DFT results

[r2SCAN] interstitial H in amorphous In2O3 (in cells of 150 atoms), Fermi level at the conduction band minimum, against ½H2 (remark: a learned potential made the glass; not checked against measurements): SD over samples of the formation energy at the ground-state site, q = +1 = 0.10 eV, SD over samples of E_f at the most stable site (q = -1, hydride only at q = -1) = 0.22 eV